First-principles data

Q: What does DFT-r2SCAN give for orthorhombic SnRhAuSe3 [Cmcm, No. 63] (remark: metallic, and in good metals electrons carry most of the heat)?
A: The bulk over shear modulus is 3.65, the longitudinal sound speed is 3.54 km/s, the transverse sound speed is 1.59 km/s, the mean sound speed is 1.79 km/s, the Debye temperature is 187 K and the minimum lattice thermal conductivity is 0.46 W/(m K).

Task: estimate the DFT-r2SCAN result for tetragonal Au2Pd9Cr [P4/mmm, No. 123] (remark: metallic, and in good metals electrons carry most of the heat).
Answer: bulk over shear modulus 3.58, longitudinal sound speed 4.33 km/s, transverse sound speed 1.96 km/s, mean sound speed 2.21 km/s, Debye temperature 265 K and minimum lattice thermal conductivity 0.75 W/(m K)

Q: What does DFT-r2SCAN give for trigonal Sn2MnLa6S14 [P3, No. 143]?
A: The bulk over shear modulus is 2.10, the longitudinal sound speed is 4.56 km/s, the transverse sound speed is 2.46 km/s, the mean sound speed is 2.75 km/s, the Debye temperature is 282 K and the minimum lattice thermal conductivity is 0.63 W/(m K).

Task: estimate the DFT-r2SCAN result for Mg15Cu [P-6m2] (remark: metallic, and in good metals electrons carry most of the heat).
Answer: bulk over shear modulus 1.82, longitudinal sound speed 5.95 km/s, transverse sound speed 3.35 km/s, mean sound speed 3.73 km/s, Debye temperature 400 K and minimum lattice thermal conductivity 0.91 W/(m K)

Q: What does DFT-r2SCAN give for Y2IrGe2 [C2/m] (remark: metallic, and in good metals electrons carry most of the heat)?
A: The bulk over shear modulus is 1.81, the longitudinal sound speed is 4.71 km/s, the transverse sound speed is 2.66 km/s, the mean sound speed is 2.96 km/s, the Debye temperature is 321 K and the minimum lattice thermal conductivity is 0.74 W/(m K).

Task: estimate the r²SCAN+rVV10 result for monoclinic ZrY2K2Se6 [C2/m, No. 12].
Answer: bulk over shear modulus 1.54, longitudinal sound speed 3.93 km/s, transverse sound speed 2.32 km/s, mean sound speed 2.57 km/s, Debye temperature 247 K and minimum lattice thermal conductivity 0.50 W/(m K)

Task: estimate the DFT-r2SCAN result for MgHf2Ga2 [P4/mbm] (remark: metallic, and in good metals electrons carry most of the heat).
Answer: bulk over shear modulus 1.56, longitudinal sound speed 4.73 km/s, transverse sound speed 2.78 km/s, mean sound speed 3.09 km/s, Debye temperature 346 K and minimum lattice thermal conductivity 0.81 W/(m K)

Q: What does DFT-r2SCAN give for monoclinic Ag2SrF4 [C2/m, No. 12]?
A: The bulk over shear modulus is 3.47, the longitudinal sound speed is 2.35 km/s, the transverse sound speed is 1.07 km/s, the mean sound speed is 1.21 km/s, the Debye temperature is 137 K and the minimum lattice thermal conductivity is 0.36 W/(m K).

Q: What does r²SCAN+rVV10 give for La2YHfAs4 [P2/m] (remark: metallic, and in good metals electrons carry most of the heat)?
A: The bulk over shear modulus is 1.60, the longitudinal sound speed is 4.84 km/s, the transverse sound speed is 2.82 km/s, the mean sound speed is 3.13 km/s, the Debye temperature is 318 K and the minimum lattice thermal conductivity is 0.68 W/(m K).

Q: What does DFT-r2SCAN give for orthorhombic Pd3Y4Si [Pmm2, No. 25] (remark: metallic, and in good metals electrons carry most of the heat)?
A: The bulk over shear modulus is 3.28, the longitudinal sound speed is 4.38 km/s, the transverse sound speed is 2.04 km/s, the mean sound speed is 2.29 km/s, the Debye temperature is 242 K and the minimum lattice thermal conductivity is 0.59 W/(m K).

Q: What does r²SCAN+U give for triclinic MoMnSr2O6 [P1, No. 1]?
A: The bulk over shear modulus is 2.08, the longitudinal sound speed is 6.31 km/s, the transverse sound speed is 3.41 km/s, the mean sound speed is 3.81 km/s, the Debye temperature is 487 K and the minimum lattice thermal conductivity is 1.3 W/(m K).

Q: What does DFT-r2SCAN give for trigonal Ir2RuCo2 [P-3m1, No. 164] (remark: metallic, and in good metals electrons carry most of the heat)?
A: The bulk over shear modulus is 1.74, the longitudinal sound speed is 5.77 km/s, the transverse sound speed is 3.29 km/s, the mean sound speed is 3.66 km/s, the Debye temperature is 464 K and the minimum lattice thermal conductivity is 1.2 W/(m K).